Relaxed structures from a DFT study of an N vacancy near the interface of Al2SiO5 on GaN(0001)

They can include metastable forms and reference structures, such as a clean host or a free molecule. Learned potentials proposed many of the starting structures, and made any amorphous part.

A periodic cell (Al60Ga150H8N149O152Si30, charge +1), relaxed in HSE06:
549
Lattice="11.037 11.47 0 -11.92 11.47 0 0.5053 -0.5656 23.5528" pbc="T T T"
N 3.142 12.397 0.037
N 0.463 1.666 0.081
N 2.692 3.961 0.11
N -3.407 5.554 0.086
N -1.198 7.849 0.076
N -4.244 8.604 0.057
N 7.234 8.604 0.057
N -10.489 10.14 0.065
N 0.992 10.139 0.05
N -2.101 10.873 0.083
N 9.38 10.874 0.097
N -8.34 12.399 0.053
N 0.024 13.135 0.066
N 2.252 15.435 0.097
N -3.848 17.023 0.086
N -1.639 19.317 0.08
Ga 3.635 7.539 0.536
Ga -3.463 12.198 0.495
Ga 8.009 12.197 0.493
Ga -6.536 12.966 0.498
Ga 4.938 12.966 0.496
Ga -4.348 15.202 0.547
Ga 7.125 15.205 0.545
Ga 3.193 19.006 0.536
Ga -0.799 3.007 0.646
Ga 1.418 5.306 0.633
Ga -1.61 6.012 0.618
Ga -4.789 6.826 0.629
Ga -5.631 9.835 0.564
Ga 5.845 9.834 0.562
Ga -8.66 10.554 0.596
Ga 2.815 10.559 0.595
Ga -1.237 14.474 0.647
Ga -7.41 15.986 0.585
Ga 4.063 15.986 0.584
Ga 0.976 16.769 0.635
Ga -2.049 17.475 0.62
Ga -5.229 18.294 0.629
Ga 0.584 8.337 0.662
Ga -2.546 9.085 0.727
Ga -11.813 11.383 0.73
Ga -0.335 11.383 0.72
Ga -9.684 13.665 0.702
Ga 1.798 13.664 0.694
Ga 0.142 19.8 0.665
Ga -2.988 20.549 0.729
N -3.881 3.741 2.518
N -7.865 7.564 2.537
N 3.615 7.564 2.536
N -5.633 9.882 2.532
N 5.845 9.882 2.53
N -3.453 12.16 2.481
N 8.025 12.16 2.481
N -6.529 12.917 2.485
N 4.953 12.917 2.48
N -4.324 15.211 2.518
N -0.791 2.981 2.615
N 1.426 5.299 2.588
N -1.655 6.04 2.577
N -4.758 6.81 2.587
N 0.56 8.335 2.595
N -2.534 9.101 2.644
N -8.722 10.62 2.563
N 2.755 10.62 2.558
N -0.349 11.381 2.638
N -9.642 13.663 2.649
N 1.848 13.664 2.618
N -1.234 14.451 2.594
N -7.413 15.968 2.56
N 4.067 15.969 2.557
N 0.984 16.768 2.587
N -2.097 17.512 2.577
N -5.199 18.281 2.587
N 0.118 19.809 2.6
N -2.974 20.574 2.647
N -11.825 11.393 2.669
Ga 0.517 1.711 3.242
Ga 2.75 4.01 3.191
Ga -0.335 4.78 3.209
Ga -3.437 5.527 3.18
Ga -6.535 6.288 3.171
Ga 4.944 6.292 3.17
Ga 1.885 7.071 3.233
Ga -1.206 7.821 3.232
Ga -4.324 8.594 3.205
Ga 7.151 8.594 3.204
Ga -7.396 9.337 3.176
Ga 4.077 9.343 3.176
Ga -10.469 10.113 3.235
Ga 1.002 10.12 3.237
Ga -2.131 10.9 3.225
Ga 9.336 10.9 3.221
Ga -5.205 11.657 3.168
Ga 6.265 11.657 3.167
Ga -8.271 12.39 3.194
Ga 3.199 12.397 3.196
Ga 0.084 13.173 3.25
Ga -3.011 13.939 3.173
Ga 8.454 13.936 3.167
Ga -6.086 14.7 3.162
Ga 5.387 14.699 3.16
Ga 2.307 15.468 3.195
Ga -0.779 16.237 3.215
Ga -3.877 16.995 3.182
Ga 1.443 18.532 3.234
Ga -1.649 19.286 3.234
N -2.539 2.453 5.126
N -3.428 5.521 5.139
N -6.532 6.29 5.131
N 4.942 6.289 5.131
N -7.409 9.353 5.143
N 4.071 9.352 5.141
N -5.207 11.653 5.131
N 6.28 11.653 5.13
N -2.999 13.933 5.13
N -6.091 14.7 5.123
N 5.399 14.698 5.121
N -3.874 16.995 5.141
N 2.731 3.983 5.153
N -0.325 4.741 5.156
N 1.869 7.061 5.179
N -1.208 7.822 5.179
N -4.322 8.593 5.158
N 7.157 8.598 5.157
N -10.491 10.142 5.185
N 0.987 10.122 5.184
N -2.117 10.89 5.171
N 9.37 10.905 5.17
N -8.306 12.401 5.156
N 3.19 12.402 5.155
N 0.096 13.166 5.195
N 2.303 15.461 5.154
N -0.776 16.231 5.16
N 1.427 18.54 5.18
N -1.652 19.304 5.18
Ga 2.352 2.223 5.822
Ga -0.794 2.976 5.772
Ga -3.881 3.74 5.766
Ga 4.519 4.513 5.773
Ga 1.433 5.281 5.798
Ga -1.665 6.035 5.776
Ga -4.771 6.8 5.766
Ga 6.708 6.8 5.766
Ga -7.833 7.566 5.796
Ga 3.643 7.572 5.796
Ga 0.556 8.345 5.826
Ga -2.554 9.098 5.793
Ga 8.921 9.092 5.797
Ga -5.648 9.865 5.788
Ga 5.825 9.868 5.788
Ga -8.716 10.613 5.827
Ga 2.754 10.621 5.819
Ga 11.119 11.346 5.84
Ga -0.348 11.382 5.828
Ga -3.438 12.16 5.793
Ga 8.03 12.159 5.798
Ga -6.52 12.928 5.78
Ga 4.948 12.926 5.777
Ga 1.869 13.681 5.809
Ga -1.234 14.448 5.786
Ga -4.321 15.207 5.765
Ga 4.07 15.98 5.769
Ga 0.991 16.742 5.793
Ga -2.103 17.505 5.775
Ga 0.112 19.807 5.829
N -0.771 2.963 7.707
N -3.874 3.73 7.714
N 4.499 4.509 7.721
N 1.435 5.275 7.738
N -1.646 6.032 7.714
N -4.774 6.796 7.715
N 6.702 6.798 7.715
N -7.834 7.564 7.74
N 3.644 7.564 7.74
N -2.549 9.092 7.746
N 8.93 9.098 7.745
N -5.655 9.869 7.74
N 5.824 9.87 7.74
N -3.427 12.158 7.741
N 8.052 12.158 7.739
N -6.543 12.933 7.723
N 4.939 12.932 7.723
N -1.226 14.448 7.734
N -4.323 15.203 7.717
N 4.063 15.981 7.721
N 0.993 16.747 7.739
N -2.091 17.51 7.716
N 0.09 -0.085 7.778
N 2.294 2.201 7.762
N 0.567 8.358 7.776
N -8.731 10.615 7.783
N 2.746 10.616 7.782
N -0.355 11.375 7.792
N 1.863 13.675 7.778
N 0.124 19.833 7.776
Ga -0.324 4.761 8.349
Ga -3.429 5.533 8.305
Ga -5.204 11.665 8.345
Ga 6.267 11.666 8.345
Ga -3.87 17.003 8.304
Ga 0.522 1.697 8.403
Ga -2.546 2.471 8.368
Ga 2.752 4.014 8.393
Ga -6.534 6.279 8.398
Ga 4.943 6.283 8.398
Ga 1.888 7.063 8.387
Ga -1.205 7.824 8.359
Ga -4.325 8.579 8.358
Ga 7.15 8.58 8.359
Ga -7.405 9.323 8.428
Ga 4.067 9.329 8.426
Ga -2.131 10.868 8.421
Ga 9.338 10.869 8.423
Ga -8.275 12.386 8.411
Ga 3.196 12.394 8.408
Ga 0.08 13.168 8.39
Ga -2.985 13.944 8.372
Ga -6.097 14.719 8.363
Ga 5.379 14.717 8.36
Ga 2.311 15.475 8.389
Ga -0.769 16.229 8.354
Ga 1.447 18.527 8.386
Ga -1.649 19.292 8.36
Ga -10.483 10.134 8.472
Ga 0.988 10.14 8.469
N -3.405 5.545 10.227
N -3.848 17.015 10.228
N -2.525 2.492 10.323
N -0.312 4.748 10.294
N 1.892 7.051 10.316
N -1.172 7.809 10.293
N -4.339 8.567 10.296
N 7.141 8.568 10.296
N -5.212 11.697 10.266
N 6.269 11.697 10.266
N -2.972 13.961 10.331
N -6.107 14.736 10.307
N 5.374 14.735 10.305
N -0.753 16.225 10.302
N 1.45 18.525 10.316
N -1.616 19.281 10.293
N 0.504 1.693 10.351
N 2.737 4.002 10.353
N -6.541 6.258 10.355
N 4.937 6.256 10.354
N -7.411 9.298 10.378
N 4.069 9.297 10.377
N -2.171 10.858 10.399
N 9.311 10.863 10.392
N -8.283 12.388 10.372
N 3.198 12.386 10.377
N 0.062 13.164 10.352
N 2.298 15.476 10.357
N -10.504 10.174 10.475
N 0.976 10.171 10.482
Ga -3.881 3.793 10.85
Ga -1.649 6.037 10.844
Ga -2.091 17.507 10.847
Ga 2.288 2.205 10.889
Ga -4.761 6.776 10.884
Ga 6.718 6.775 10.883
Ga 0.579 8.323 10.94
Ga -5.635 9.883 10.897
Ga 5.842 9.883 10.897
Ga -6.515 12.938 10.938
Ga 4.961 12.938 10.937
Ga 1.845 13.675 10.883
Ga -4.321 15.263 10.852
Ga 0.135 19.791 10.939
Ga -0.779 3.007 10.979
Ga 4.498 4.506 11.043
Ga 1.428 5.301 10.956
Ga -2.57 9.018 10.994
Ga 8.909 9.019 10.992
Ga -0.436 11.409 11.043
Ga 11.042 11.407 11.047
Ga -3.482 12.186 10.959
Ga 7.995 12.187 10.958
Ga -1.219 14.476 10.974
Ga 4.056 15.976 11.042
Ga 0.988 16.771 10.957
Ga -7.845 7.519 11.107
Ga 3.634 7.52 11.106
Ga -8.665 10.592 11.11
Ga 2.813 10.592 11.11
H -2.455 8.651 12.477
H -2.882 20.148 12.48
O -5.475 10.343 12.607
O 6.012 10.347 12.605
O 2.233 2.088 12.744
O -3.901 3.826 12.696
O -1.684 5.666 12.684
O -4.629 6.402 12.668
O 0.955 8.182 12.747
O 1.792 13.561 12.743
O -4.349 15.3 12.699
O -2.128 17.142 12.689
O -5.07 17.877 12.668
O 0.507 19.665 12.743
O -3.577 12.557 12.826
O 7.906 12.558 12.823
O -6.466 13.294 12.795
O 5.015 13.294 12.795
O -0.394 0.381 12.892
O -0.371 3.158 12.876
O 4.153 4.159 12.91
O 1.176 5.452 12.853
O 3.555 7.064 12.878
O 3.295 10.449 12.877
O -8.19 10.463 12.876
O -0.836 11.852 12.893
O -0.813 14.632 12.877
O 3.716 15.631 12.913
O 0.737 16.928 12.855
O 3.113 18.544 12.882
Al -4.808 13.735 13.415
Al 6.671 13.733 13.415
Al 0.615 1.778 13.516
Al -0.346 4.832 13.489
Al -3.28 5.429 13.497
Al 0.174 13.251 13.512
Al -0.786 16.305 13.487
Al -3.724 16.901 13.499
Al -8.055 13.711 13.602
Al 3.423 13.709 13.6
Al 2.149 6.647 13.784
Al 1.714 18.113 13.792
Al -2.417 11.658 13.877
Al 9.06 11.656 13.879
O -3.334 10.094 13.996
O 8.143 10.094 14.003
Si -5.019 10.076 14.09
Si 6.458 10.077 14.091
Si 0.553 8.816 14.178
Si 0.11 20.288 14.178
Al -5.115 7.04 14.271
Al 6.36 7.043 14.271
Si 4.278 4.765 14.441
O -10.14 10.196 14.448
O 1.339 10.194 14.445
Si -8.612 10.803 14.377
Si 2.869 10.798 14.375
Si 3.841 16.231 14.444
O -0.983 8.884 14.466
O -1.424 20.356 14.473
O -3.343 7.033 14.603
O -5.522 8.645 14.611
O 5.95 8.647 14.61
O -8.468 12.371 14.648
O 3.014 12.366 14.641
O -3.788 18.507 14.605
O 5.56 5.602 14.825
Al -2.641 8.634 14.838
Al 8.837 8.635 14.844
O 5.122 17.07 14.829
O -2.699 4.48 14.863
O -3.147 15.955 14.868
O 2.952 5.508 15.095
O 1.155 7.533 15.068
O -4.8 13.875 15.087
O 6.681 13.874 15.087
O -7.823 14.723 15.13
O 3.657 14.719 15.131
O 2.516 16.977 15.099
O 0.714 19.003 15.066
O 0.782 1.72 15.186
O -5.432 11.179 15.16
O 6.045 11.18 15.161
O 0.343 13.19 15.184
O -0.278 5.251 15.263
O -0.721 16.723 15.262
O -2.2 12.229 15.454
O 9.28 12.23 15.454
O -7.918 10.288 15.832
O 3.56 10.286 15.833
Si -1.705 4.761 16.027
Si -2.147 16.233 16.027
Al 0.107 6.76 16.43
O -2.865 9.234 16.406
O 8.614 9.233 16.413
Al -0.335 18.232 16.43
Al 1.087 0.847 16.579
Al -6.297 11.092 16.644
Al 5.178 11.094 16.644
Al 0.645 12.315 16.576
Si -5.231 13.909 16.583
Si 6.247 13.908 16.582
Al -8.263 13.868 16.74
Al 3.213 13.869 16.743
O -6.595 12.987 16.838
O 4.884 12.987 16.839
O -1.37 3.379 16.858
O -10.693 10.6 16.885
O 0.786 10.597 16.883
O -1.811 14.849 16.855
O 1.763 3.516 16.968
Al 2.776 5.039 16.963
O -1.776 6.116 16.953
Al -2.421 12.82 17.006
Al 9.058 12.82 17.006
O 1.325 14.986 16.969
Al 2.336 16.51 16.966
O -2.216 17.588 16.954
O -5.315 15.355 17.234
O 6.165 15.355 17.232
O -9.209 12.462 17.303
O 2.269 12.46 17.3
O 1.47 6.187 17.416
O -0.305 8.166 17.382
Al -8.81 10.644 17.383
Al 2.666 10.643 17.382
O 1.03 17.659 17.416
O -0.744 19.637 17.385
O -4.128 13.087 17.539
O 7.352 13.088 17.539
Al 0.231 3.25 17.701
O 4.007 3.882 17.742
O 3.896 6.608 17.702
Al -0.21 14.719 17.698
O 3.568 15.354 17.743
O 3.454 18.079 17.703
O -4.766 6.772 17.758
O 6.713 6.774 17.756
Si -3.325 9.698 17.824
Si 8.153 9.698 17.829
O -4.935 10.133 17.767
O 6.543 10.133 17.769
O -0.169 1.395 17.878
O -0.61 12.864 17.875
Si 0.407 9.433 17.964
Si -0.032 20.905 17.966
Al -3.04 6.733 18.228
O -9.441 9.059 18.186
O 2.035 9.056 18.186
O -7.255 10.801 18.204
O 4.222 10.8 18.204
O -2.54 11.186 18.221
O 8.939 11.186 18.225
Al -3.482 18.204 18.228
Al 1.976 18.797 18.45
Si -6.158 6.894 18.537
Si 5.32 6.893 18.535
Al 2.418 7.325 18.45
Al -6.365 15.548 18.601
Al 5.116 15.55 18.601
O -3.02 8.443 18.81
O 8.457 8.443 18.816
O -0.157 4.097 19.167
Al -6.031 10.057 19.214
Al 5.445 10.055 19.214
O -0.221 10.201 19.201
Al -1.161 11.621 19.246
Al 10.318 11.621 19.249
O -0.6 15.569 19.161
O -0.658 21.673 19.206
O -2.634 5.314 19.275
O -6.509 8.301 19.285
O 4.968 8.3 19.285
O -3.077 16.785 19.273
Al -4.381 13.201 19.398
Al 7.099 13.201 19.398
O -2.314 2.547 19.478
O -2.758 14.019 19.474
O 5.372 5.579 19.561
O 4.93 17.05 19.562
Si -1.708 4.093 19.669
O -5.728 14.285 19.652
O 5.756 14.288 19.651
Si -2.15 15.563 19.665
O -4.819 11.549 19.977
O 6.663 11.55 19.978
O 2.069 6.955 20.054
O 1.628 18.437 20.055
O -0.79 0.902 20.904
O -1.231 12.373 20.898
O -6.132 10.022 21.079
O 5.351 10.021 21.077
O 1.417 2.57 21.338
O -1.346 3.821 21.299
O 2.322 4.727 21.334
O -2.089 7.302 21.319
O -10.178 11.1 21.333
O 1.302 11.097 21.316
O 0.977 14.041 21.325
O -1.787 15.292 21.294
O 1.88 16.2 21.324
O -2.528 18.77 21.322
O -5.131 7.491 21.363
O 6.35 7.49 21.361
O -8.558 9.04 21.392
O 2.922 9.036 21.378
O -3.448 9.842 21.357
O 8.036 9.843 21.36
O -4.261 13.449 21.353
O 7.219 13.45 21.356
O -7.314 14.092 21.433
O 4.166 14.095 21.425
Al -2.043 2.149 21.526
Al -5.821 5.872 21.515
Al 5.66 5.871 21.513
O 0.298 6.033 21.494
Si 2.408 6.359 21.503
O 4.044 6.679 21.517
Al -6.873 8.434 21.535
Al 4.605 8.435 21.533
O 0.23 8.65 21.468
Si -4.727 10.795 21.481
Si 6.754 10.794 21.48
Al -2.483 13.618 21.526
Si -5.682 14.406 21.517
Si 5.796 14.408 21.517
O -5.231 15.948 21.514
O 6.249 15.951 21.513
O -0.138 17.507 21.492
Si 1.962 17.83 21.502
O 3.6 18.151 21.517
O -0.215 20.125 21.478
Al 0.464 4.236 21.592
Al 0.024 15.705 21.59
Al -3.554 8.129 21.71
Al 7.927 8.129 21.709
Al 0.826 0.993 21.77
Al 3.049 3.209 21.812
Si -9.963 9.593 21.839
Si 1.518 9.592 21.828
Al 0.389 12.463 21.761
Al 2.607 14.681 21.804
Si -0.604 7.319 21.873
Si -1.045 18.788 21.877
H -2.942 5.003 22.62
H -1.592 10.227 22.619
H 9.9 10.226 22.633
H -7.893 11.841 22.588
H 3.594 11.834 22.572
H -3.381 16.472 22.62
N -4.746 11.127 23.257
N 6.734 11.127 23.256
N -2.012 1.934 23.434
N 2.312 6.526 23.382
N -2.454 13.404 23.428
N -5.607 14.16 23.428
N 5.87 14.162 23.426
N 1.87 17.996 23.382
N 0.21 4.174 23.536
N -6.009 5.716 23.541
N 5.47 5.716 23.542
N -6.85 8.742 23.505
N 4.627 8.742 23.501
N -0.231 15.644 23.527
